First-principles data

Crystal	Symmetry	Case	Theory	Remark	Formation energy [eV]
BaRuIrGe2	I-4m2, No. 119	neutral ruthenium vacancy, 25-atom cell, from the pure elements	DFT-PBEsol	-	0.90
Pd3Cu5	Cmmm, No. 65	neutral palladium vacancy (next to 10 Cu and 2 Pd), 32-atom cell, Cu-rich	DFT-PBEsol	-	1.42
Ta3WTi2C6	P-1, No. 2	neutral tantalum vacancy (site 1 of 2), 24-atom cell, from the pure elements	DFT-PBEsol	-	5.56
KBaSb	P31m, No. 157	neutral potassium vacancy, 27-atom cell, from the pure elements	DFT (r2SCAN)	-	1.61
Y6Ge3Se2Te	C2/m, No. 12	neutral yttrium vacancy (next to 3 Ge, 2 Se and 1 Te), 36-atom cell, from the pure elements	PET-OMAD-S (machine-learned potential)	-	4.70
Pt3NiCuAl7	Amm2, No. 38	neutral aluminum vacancy (site 4 of 5), 24-atom cell, from the pure elements	optB88-vdW	doubtful: it includes the strain energy of another functional's geometry	2.25
Sr2Cu3Al6	P31m	neutral N interstitial, 33-atom cell, from the pure elements	DFT (LDA)	doubtful: it includes the strain energy of another functional's geometry	-1.79
Ge7Si	Pm	neutral Si vacancy, 32-atom cell, Si-rich	r2SCAN+rVV10	-	2.78
MgHf3Pd4	P4/mmm, No. 123	neutral nitrogen interstitial, 32-atom cell, from the pure elements	DFT-PBEsol	-	-1.82
Sc5Sb4Se	Immm, No. 71	neutral antimony on the scandium site (site 2 of 3), 30-atom cell, from the pure elements	r2SCAN+SOC	doubtful: it includes the strain energy of another functional's geometry	3.64
Ti4CoPt3Si4	Pm	neutral Ti vacancy (next to 1 Co, 5 Pt, 5 Si and 4 Ti), 24-atom cell, from the pure elements	SevenNet-l3i5 (machine-learned potential)	-	2.35
GeSi6C6Sn	Cm, No. 8	neutral silicon vacancy (site 5 of 6), 28-atom cell, from the pure elements	r2SCAN+SOC	doubtful: it includes the strain energy of another functional's geometry	0.79
Lu3Pd4	R-3, No. 148	neutral palladium vacancy (site 3 of 3), 28-atom cell, Lu-rich	DFT (r2SCAN)	-	0.15
InAl4As3Sb2	Cm, No. 8	neutral antimony vacancy (site 2 of 2), 30-atom cell, from the pure elements	DFT (r2SCAN)	doubtful	3.26
Co2AgCu2Al5	Cm, No. 8	neutral aluminum vacancy (6-fold site), 30-atom cell, from the pure elements	TM	doubtful: it includes the strain energy of another functional's geometry	2.85
FeB2O4	C2/c, No. 15	neutral oxygen vacancy (4-fold site), 28-atom cell, from the pure elements	DFT (r2SCAN)	not the ground state	6.07